Computed values

[DFT-LDA] wurtzite GaN co-doped with Zn (4.17% of cation sites) and Ta (2.08% of cation sites), zero pressure, single Ga45Zn2TaN48 SQS realization, uniform (no nucleation or domain walls) switching through the layered hexagonal structure (remark: the same calculation in r2SCAN+rVV10 missed its lab check; real films switch at far lower fields): intrinsic coercive field from the path's steepest slope (forward) = 36.9 MV/cm, intrinsic coercive field from the path's steepest slope (backward) = 37.0 MV/cm
[DFT (PBEsol)] aluminum- and scandium-doped Pca2_1 HfO2 with the two dopants on 3.12% and 3.12% of the cation sites respectively and 1.56% of the O sites vacant for charge compensation, unstressed, one Hf30AlScO63 SQS, uniform polarization inversion, polar → tetragonal → reversed polar (remark: the same calculation in r2SCAN+rVV10 missed its lab check; real films switch at far lower fields): intrinsic coercive field from the path's steepest slope (forward) = 17.4 MV/cm, intrinsic coercive field from the path's steepest slope (backward) = 11.7 MV/cm
[DFT-LDA] polar Pca2₁ Hf0.5Zr0.5O2 containing Gd on 6.25% of cation sites together with compensating O-site vacancies on 1.56% of O sites, Hf15Zr15Gd2O63 SQS (one configuration), (001) film strained biaxially by -2%, collective polarization reversal with role reversal of polar and spacer layers (remark: the same calculation in r2SCAN+rVV10 missed its lab check; real films switch at far lower fields): intrinsic coercive field from the path's steepest slope (forward) = 9.4 MV/cm, intrinsic coercive field from the path's steepest slope (backward) = 6.0 MV/cm
[DFT (PBEsol)] polar Pca2₁ HfO2 containing Sr on 3.12% of cation sites together with compensating O-site vacancies on 1.56% of O sites, Hf31SrO63 SQS (one configuration), (001) film strained biaxially by +1%, collective polarization reversal with role reversal of polar and spacer layers (remark: the same calculation in r2SCAN+rVV10 missed its lab check; real films switch at far lower fields): intrinsic coercive field from the path's steepest slope (forward) = 19.9 MV/cm, intrinsic coercive field from the path's steepest slope (backward) = 15.8 MV/cm
[DFT-LDA] polar orthorhombic (Pca21) HfO2 with Pb on 9.38% of the cation sites and compensating vacancies on 4.69% of the O sites, stress-free, one quasi-random Hf29Pb3O61 cell, uniform polarization reversal with the polar and spacer layers swapping roles (remark: the same calculation in r2SCAN+rVV10 missed its lab check; real films switch at far lower fields): intrinsic coercive field from the path's steepest slope (forward) = 9.1 MV/cm, intrinsic coercive field from the path's steepest slope (backward) = 4.1 MV/cm
[DFT-LDA] polar Pca2₁ Hf0.5Zr0.5O2 containing Ca on 3.12% of cation sites together with compensating O-site vacancies on 1.56% of O sites, (111) film, +2% biaxial strain, Zr16Hf15CaO63 SQS cell, homogeneous polarization switching via the tetragonal phase (remark: the same calculation in r2SCAN+rVV10 missed its lab check; the tetragonal structure is no minimum here, so the path may pass by others; real films switch at far lower fields): intrinsic coercive field from the path's steepest slope (forward) = 7.8 MV/cm, intrinsic coercive field from the path's steepest slope (backward) = 4.9 MV/cm
[r2SCAN+rVV10] aluminum- and germanium-doped Pca2_1 Hf0.5Zr0.5O2 with the two dopants on 12.5% and 6.25% of the cation sites respectively and 3.12% of the O sites vacant for charge compensation, zero stress, single Hf13Zr13Al4Ge2O62 SQS cell, homogeneous polarization switching with polar and spacer layers interchanged (remark: this method missed its lab check; the polar phase is strongly distorted; another path to the same state is lower; real films switch at far lower fields): intrinsic coercive field from the path's steepest slope (forward) = 8.1 MV/cm, intrinsic coercive field from the path's steepest slope (backward) = 8.7 MV/cm
[r2SCAN+rVV10] Lu- and Ta-codoped o-HfO2 (Pca2₁), Lu at 3.12% and Ta at 3.12% of the cation sublattice, zero stress, single Hf30LuTaO64 SQS cell, homogeneous polarization switching with polar and spacer layers interchanged (remark: this method missed its lab check; another path to the same state is lower; real films switch at far lower fields): intrinsic coercive field from the path's steepest slope (forward) = 16.2 MV/cm, intrinsic coercive field from the path's steepest slope (backward) = 16.4 MV/cm
[r2SCAN+rVV10] wurtzite AlN with Lu on 16.7% of the cation sites, (0001) film at -3% biaxial strain, one quasi-random Al40Lu8N48 cell, uniform polarization reversal through the layered hexagonal structure (remark: this method missed its lab check; real films switch at far lower fields): intrinsic coercive field from the path's steepest slope (forward) = 48.6 MV/cm, intrinsic coercive field from the path's steepest slope (backward) = 48.4 MV/cm
[r2SCAN meta-GGA] wurtzite Al0.75Sc0.25N with Y on 8.33% of the cation sites, (0001) film at -3% biaxial strain, one quasi-random Al32Sc12Y4N48 cell, uniform polarization reversal through the layered hexagonal structure (remark: the same calculation in r2SCAN+rVV10 missed its lab check; real films switch at far lower fields): intrinsic coercive field from the path's steepest slope (forward) = 39.9 MV/cm, intrinsic coercive field from the path's steepest slope (backward) = 39.0 MV/cm
[DFT-LDA] Ti-substituted Pca2₁ Hf0.5Zr0.5O2, 18.8% of cation sites, zero pressure, single Hf13Zr13Ti6O64 SQS realization, uniform (no nucleation or domain walls) switching via Pbcm with through-plane O displacement past the cations (remark: the same calculation in r2SCAN+rVV10 missed its lab check; real films switch at far lower fields): intrinsic coercive field from the path's steepest slope (forward) = 13.7 MV/cm, intrinsic coercive field from the path's steepest slope (backward) = 13.7 MV/cm
[DFT-LDA] wurtzite AlN with 8.33% Ga on the cation sublattice, zero pressure, single Al44Ga4N48 SQS realization, uniform (no nucleation or domain walls) switching through the layered hexagonal structure (remark: the same calculation in r2SCAN+rVV10 missed its lab check; real films switch at far lower fields): intrinsic coercive field from the path's steepest slope (forward) = 30.9 MV/cm, intrinsic coercive field from the path's steepest slope (backward) = 30.9 MV/cm
[r2SCAN+rVV10] gadolinium- and scandium-doped Pca2_1 Hf0.5Zr0.5O2 with the two dopants on 3.12% and 3.12% of the cation sites respectively and 1.56% of the O sites vacant for charge compensation, unstressed, one Hf15Zr15GdScO63 SQS, uniform polarization inversion, polar → tetragonal → reversed polar (remark: this method missed its lab check; real films switch at far lower fields): intrinsic coercive field from the path's steepest slope (forward) = 9.7 MV/cm, intrinsic coercive field from the path's steepest slope (backward) = 8.6 MV/cm
[r2SCAN meta-GGA] wurtzite AlN with Gd on 8.33% of the cation sites, (0001) film at +2% biaxial strain, one quasi-random Al44Gd4N48 cell, uniform polarization reversal through the layered hexagonal structure (remark: the same calculation in r2SCAN+rVV10 missed its lab check; real films switch at far lower fields): intrinsic coercive field from the path's steepest slope (forward) = 28.1 MV/cm, intrinsic coercive field from the path's steepest slope (backward) = 27.8 MV/cm
[r2SCAN meta-GGA] Ga- and Ta-codoped o-ZrO2 (Pca2₁), Ga at 6.25% and Ta at 6.25% of the cation sublattice, zero stress, single Zr28Ga2Ta2O64 SQS cell, homogeneous polarization switching with polar and spacer layers interchanged (remark: the same calculation in r2SCAN+rVV10 missed its lab check; another path to the same state is lower; real films switch at far lower fields): intrinsic coercive field from the path's steepest slope (forward) = 8.5 MV/cm, intrinsic coercive field from the path's steepest slope (backward) = 6.8 MV/cm
[r2SCAN+rVV10] In- and Ta-codoped o-Hf0.5Zr0.5O2 (Pca2₁), In at 3.12% and Ta at 3.12% of the cation sublattice, zero stress, single Hf15Zr15InTaO64 SQS cell, homogeneous polarization switching with polar and spacer layers interchanged (remark: this method missed its lab check; another path to the same state is lower; real films switch at far lower fields): intrinsic coercive field from the path's steepest slope (forward) = 14.9 MV/cm, intrinsic coercive field from the path's steepest slope (backward) = 15.3 MV/cm